Calculated properties

LDA on r²SCAN+rVV10 geometries run on a free-standing (11-20) film of 10 cation layers cut from wurtzite (P63mc) ZnO, in-plane lattice relaxed, with areas as cut, bare (remark: not checked against measurements) finished: specific surface energy (mean of both faces) = 1.22 J m-2, energy above the bulk wurtzite phase (P63mc) = 222.2 meV per cation, magnitude of the vacuum potential step across the slab = 0.00 eV
RPBE at r²SCAN's lattice run on cubic In2O3, substitutional phosphorus on the indium site (PIn), charge state +2, C2 symmetry finished: average distance between the defect P atom and 4 neighboring O atoms = 1.588 Å
DFT-r2SCAN run on amorphous In-Ga-O with In:Ga = 3:1, In atom (bonded to 5 O; to 6 O without the defect; 2.50 Å from the defect) at an O vacancy (charge +2; the missing O was bonded to 4 In and 1 Ga; nearest metals Ga at 2.2 Å, In at 2.2 Å, In at 2.4 Å, In at 2.5 Å and In at 2.6 Å) (remark: not checked against measurements; a learned potential made the glass; includes a lasting rearrangement of the glass; without the cell's charged background, about 0.2 eV higher per unit of positive charge; with the core hole its sign may differ) finished: In 1s XPS binding energy shift (initial-state approximation) referenced to the mean of all In sites in the defect-free film = 0.49 eV, change in the atom's initial-state In 1s binding energy on introducing the defect = 0.29 eV
rev-vdW-DF2 run on formation of Al(N(CH3)3)* and H* from AlH(N(CH3)3)* on the CoAl(110) surface terminated by Al and Co atoms (remark: this method puts whole depositions too far uphill) finished: ΔE_rxn (species adsorbed separately) = -0.25 eV
DFT (LDA) run on monoclinic Hf0.5Zr0.5O2, space group P21/c, with Gd on 3.12% and Ta on 3.12% of cation sites, no applied stress, one SQS realization with cell contents Hf15Zr15GdTaO64 (remark: not checked against measurements) finished: energy referenced to the polar Pca21 structure = -40.1 meV per formula unit
transition-state theory on ωB97M-V//r²SCAN+rVV10 run on H-capped silicon (100)-(2×1) surface, one H on each atom of the dimers, trichloro(cyclopentadienyl)hafnium adsorbed, 1.18 nm² periodic slab, gas held at 10 Pa (remark: not checked against measurements) finished: log10 of the equilibrium site occupancy (fraction of sites) by the intact molecule at 250 °C, neglecting reactions = -8.5
ωB97X-D3(BJ) run on gaseous TaCl4(OH)⁻, doublet, anion of: tetrachloro(hydroxo)tantalum finished: shortest central atom–ligand distance d(Ta–Cl) = 2.352 Å, max. central atom-ligand distance d(Ta-Cl) = 2.450 Å, internuclear separation R(Ta–O) = 1.909 Å, minimum bond angle θ(Cl–Ta–Cl) = 90 °, maximum Cl-Ta-Cl angle = 176 °, smallest angle between Ta–Cl and Ta–O bonds at the same Ta atom = 86 °
DFT-HSE06 run on α-quartz SiO2, gallium-hydrogen pair (Ga(Si)–H(i)), μ_tot(q = +1) = 1 μB, μ_tot(q = 0) = 0 μB (remark: such energies were too low in their lab check) finished: photon energy of vertical emission on electron capture at charge +1, if radiative = 6.19 eV, vertical photoionization energy for hole emission from charge state +1 = 1.63 eV
r²SCAN-D4/SMD//B3LYP-D4 run on aqueous-phase Si–N bond breaking by NH3 in silicon nitride modeled by the Si(NHSiH3)2(OH)-NHSiH3 cluster, 3 additional explicit water molecules, 1 M etchant, associative mechanism (remark: this method missed its lab check; in ωB97M-V/SMD it lies below a neighboring minimum, so is no barrier from that side) finished: G(TS2) − G(separated reactants) for the Si–N bond-breaking step at 25 °C = 77.6 kJ/mol
PBEsol on r²SCAN geometries run on Mg interstitial defect in hydrogenated amorphous silicon nitride with excess Si (SiN:H, 13 at.% H), in the 0 charge state, mean over the most stable site of each cell (remark: not checked against measurements; the glass is a bond-switching model) finished: E_sol vs. bulk Mg = -0.08 eV, solution energy referenced to the isolated Mg atom = -1.80 eV
DFT-HSE06 run on O vacancy with added NH near the interface of amorphous HfO2 on amorphous InGaZn4O7, z = 0.2 Å into amorphous HfO2, with z = 0 at interface 1 (remark: one site in one model; the passivant doesn't stay bonded at the defect; this method missed its lab check) finished: Fermi-contact term A_iso for N-14, atom of highest spin density, q = +3 = 31.6 MHz
transition-state theory on rev-vdW-DF2//r²SCAN+rVV10 run on bare W(110) surface, reaction nPrCOOH → C4H7O* + O* + H* (in which further bonds part too; nPrCOOH = butanoic acid), 1.13 nm² periodic slab, gas held at 10 Pa (remark: this method missed its lab check on sticking probabilities; with estimated vibrations) finished: log10 of the probability of reaction per gas-surface collision at 250 °C = 0.0
rev-vdW-DF2 run on an adlayer of (CH3)3CN on Mo(321), 1.11 nm² cell finished: WF at 0.9 per nm² = 4.05 eV, mean Bader charge per adsorbate at 0.9 per nm² = -0.94 e, WF at 1.8 per nm² = 3.71 eV, mean Bader charge per adsorbate at 1.8 per nm² = -0.95 e, WF at 2.7 per nm² = 3.61 eV, mean Bader charge per adsorbate at 2.7 per nm² = -0.91 e
transition-state theory on rev-vdW-DF2//r²SCAN+rVV10 run on beta-Si3N4 (0001) surface, 6.0 NH2/nm² + 6.0 NH/nm², reaction N-SiH2Cl* + NH3 → N-SiH2(NH2)* + HCl (co-reactant's ligand exchange; following N-H* + SiH2Cl2 → N-SiH2Cl* + HCl; the grafted Si is bonded to one NH of the surface), 1.50 nm² simulation cell (remark: r2SCAN+rVV10 missed its lab check on barriers; the products lie above the transition state) finished: log10 of the reaction rate per free site in s⁻¹ from the gas at 1 Torr and 100 °C = -2.2, log10 of the reaction rate per free site in s⁻¹ from the gas at 1 Torr and 200 °C = -1.3, log10 of the reaction rate per free site in s⁻¹ from the gas at 1 Torr and 300 °C = -0.7, log10 of the reaction rate per free site in s⁻¹ from the gas at 1 Torr and 400 °C = -0.2, log10(k/s⁻¹) from the adsorbed state at 100 °C = 4.4, log10(k/s⁻¹) from the adsorbed state at 200 °C = 5.9
spin-polarized r²SCAN+rVV10 on geometries relaxed without spin run on ferroelectric Pca2_1 Hf0.5Zr0.5O2(001) film sandwiched between Ti-terminated TiN(111) electrodes under short-circuit conditions, 8 cation planes thick, ordered alloy, rock-salt TiN strained to fit the film, abrupt single-domain model, polarization counted from cubic fluorite, polarized from bottom to top, with one O vacancy between cation planes 7 and 8 from the bottom, on a site that is threefold in the bulk, one per 79 Å², neutral cell (remark: not checked against measurements; the film became distorted at an interface) finished: vacancy formation energy E_f (O2 reference at 0 K, no correction) = 5.78 eV
r²SCAN+rVV10 run on O-covered Al(100) at a coverage of 25.1 O atoms/nm², starting from the clean surface, in-plane supercell area: 1.27 nm2 (remark: a rebuilt layer, which a real surface needn't reach) finished: q_Al from Bader analysis before modification, averaged over surface Al that will bond to 1 added O = 0.01 e, average Bader charge on surface Al atoms with 1 added O, after surface modification = 0.35 e, dbb(Al–Al), mean over intact back bonds, before modification, surface Al bonded to 1 added O = 2.832 Å, post-modification average Al–Al back-bond distance (unbroken bonds) at surface Al sites with 1 added O = 2.929 Å
r²SCAN+rVV10 run on bare AlN(10-10), band of the rock of CH3 bonded to N (the 3rd highest in wavenumber of 4 such; one mode per cell) at the reacting site after the step SiMe3(NMe2) → SiMe3* + NMe2*, slab model with a cell area of 0.9 nm² (remark: the product may have lower forms) finished: harmonic frequency = 1099 cm⁻¹, harmonic wavenumber with deuterium substituted for hydrogen = 842 cm⁻¹
HSE06 ΔSCF on r²SCAN geometries run on A-La2O3, nitrogen-vacancy pair (NO–VLa), charge +2, on the O site with 4 La at 2.37 to 2.45 Å, atom: O with 3 La at 2.28 to 2.32 Å, 2.5 Å from the defect (remark: such values missed their lab check) finished: O 1s core-level shift relative to the same site in the perfect crystal = -0.35 eV, O 1s XPS chemical shift vs. the mean of all oxygen sites in the defect-free crystal = -0.22 eV
r²SCAN+rVV10 run on one W atom on a perfect, vacancy-free 1T-TiS2 ML sheet (freestanding), relaxed adsorbed position, 48 atoms per periodic cell of the sheet finished: work function on the side with the atom = 5.41 eV
r²SCAN ΔSCF run on In-Ga-Zn oxide (amorphous, 2:2:1 metal atomic ratio), In atom (neighbours O at 2.07, 2.08, 2.11, 2.22, 2.34 and 2.62 Å; nearest metal In at 3.24 Å), pristine, quenched model 4 (remark: not checked against measurements; a learned potential made the glass) finished: EB(In 3d) − ⟨EB(In 3d, defect-free film)⟩ = 0.15 eV
r²SCAN+rVV10 run on Pca2_1 Hf0.5Zr0.5O2 (100) slab in vacuum (6 cation layers), c as the polar axis, Hf layers alternating with Zr layers, each surface carrying 1 adsorbed HF per 26 Å² (remark: not checked against measurements) finished: ⟨d_bond⟩ in cation layer 1 from the P+ face = 2.105 Å, ⟨d_bond⟩ in cation layer 2 from the P+ face = 2.134 Å, ⟨d_bond⟩ in cation layer 3 from the P+ face = 2.137 Å, ⟨d_bond⟩ in cation layer 4 from the P+ face = 2.137 Å, ⟨d_bond⟩ in cation layer 5 from the P+ face = 2.133 Å, ⟨d_bond⟩ in cation layer 6 from the P+ face = 2.102 Å
DFT-r2SCAN run on P at the Σ11 (113)[1-10] symmetric tilt grain boundary in fcc Rh, most stable site, one solute atom per 0.84 nm² finished: minimum P-Rh distance from the solute = 2.19 Å, Bader charge of solute P = 0.29 e, Voronoi volume of the P solute = 10.0 Å^3
ωB97M-V/SMD//B3LYP-D4 run on aqueous cleavage of the Si-Si bond of SiF-Si across the dimer of a nine-atom cage cut from Si(100) and capped with H (a cluster model of silicon) by F⁻, 3 additional explicit water molecules, 1 M etchant, associative mechanism (remark: this method missed its lab check; in ωB97M-V/SMD it lies below a neighboring minimum, so is no barrier from that side) finished: activation free energy from the separated reactants to the first transition state (Si–F bond formation) at 25 °C = 23.1 kJ/mol
ωB97M-V without VV10//ωB97X-D3(BJ) run on gaseous BHFCl, name: chlorofluoroborane finished: molecular dipole moment = 0.73 D
ωB97M-V/SMD//B3LYP-D4 run on second reaction intermediate of Si–N bond cleavage by H2O, assisted by H2SO4, in the Si(NHSiH3)2(OH)-NHSiH3 cluster model of silicon nitride in water, 3 further explicit waters, etchant at 1 mol/L, its parts already together, associative path; at this point: adduct finished: Si-N Wiberg bond order (bond to the leaving group) = 0.45, IAO partial charge of the central Si = 1.76 e, charge of the departing N atom in the intrinsic atomic orbital basis = -0.93 e
harmonic transition-state theory on optB88-vdW//rev-vdW-DF2 run on reaction chd* → cyclo[CH2CHCHCHCHCH]* + H* on Si-terminated TiSi(210) (axes b < c < a), chd: 1,3-cyclohexadiene (remark: the same calculation in rev-vdW-DF2 missed its lab check on barriers) finished: log10 of the forward rate coefficient in s⁻¹ at 200 °C = 7.2, log10 of the forward rate coefficient in s⁻¹ at 300 °C = 8.2, log10 of the forward rate coefficient in s⁻¹ at 400 °C = 8.8, log10 of the reverse rate coefficient in s⁻¹ per surface site at 300 °C, for unit coverages of the reacting species = 10.5, log10 of the reactive sticking probability at 300 °C = -0.2
DFT (LDA) run on GaN (wurtzite), Ca content 16.7% and Zr content 16.7% of cation sites, fully relaxed, single Ga32Ca8Zr8N48 SQS, single domain (remark: not checked against measurements) finished: piezoelectric stress coefficient e33 = 1.62 C m⁻², piezoelectric stress coefficient e31 = -0.64 C m⁻², piezoelectric stress coefficient e15 = -0.33 C m⁻², e31,f piezoelectric coefficient of a substrate-clamped film = -1.53 C m⁻²
HSE06-D3//r²SCAN+rVV10 run on pyrrole adsorbed on diamond(100)-(2×1), with one H on each dimer atom, undissociated, 0.99 molecules/nm² (remark: not checked against measurements) finished: adsorption energy E_ads (negative = exothermic) = -0.37 eV
optB88-vdW//rev-vdW-DF2 run on SiH2Cl2 on SiCl-covered, Si-terminated CoSi2(111) (SiCl coverage 5.4 nm⁻²), periodic surface cell of 1.12 square nanometres (remark: the same calculation in rev-vdW-DF2 missed its lab check on clean surfaces) finished: E_ads (negative if bound) = -0.66 eV, E_ads − E_ads(clean surface), positive if weaker = -0.22 eV
r²SCAN on HSE06 geometries run on monoclinic HfO2, vacancy-hydrogen pair (V(O)–H(i)), charge -2, spin 1/2, on the O site with 4 Hf at a mean 2.20 Å, about C1 symmetry, nucleus: H with 3 Hf at 1.96 to 2.49 Å and 1 O at 2.21 Å, part of the defect, 3.56 Å from the atom with the most spin finished: isotropic hyperfine constant a of the ¹H nucleus = 5.04 MHz, T(¹H) (A∥ = A_iso + 2T) = 2.02 MHz, integrated spin magnetization in the atom's Voronoi volume = 0.012 electrons
DFT-r2SCAN run on amorphous InGaZnO4 of low density (5.24 g/cm³), In atom (bonded to 4 O; 3.73 Å from the defect) at an O vacancy holding one H (charge -1; as H on metal; the missing O was bonded to 2 In and 1 Zn; nearest metals In at 1.6 Å, In at 1.8 Å, Zn at 2.2 Å, Zn at 2.6 Å and In at 3.4 Å) (remark: not checked against measurements; a learned potential made the glass; metals trap two of the electrons, and in HSE06 such forms are almost never as stable as charge +1; without the cell's charged background, about 0.2 eV higher per unit of positive charge; with the core hole its sign may differ) finished: In 1s XPS binding energy shift (initial-state approximation) referenced to the mean of all In sites in the defect-free film = 0.30 eV, change in the atom's initial-state In 1s binding energy on introducing the defect = 0.13 eV
CCSD(T)//ωB97X-D3(BJ) run on gaseous Cu(NH3), name: amminecopper (remark: not checked against measurements; the ion is at best metastable) finished: adiabatic electron affinity (AEA) = 0.46 eV, VDE (anion) = 0.52 eV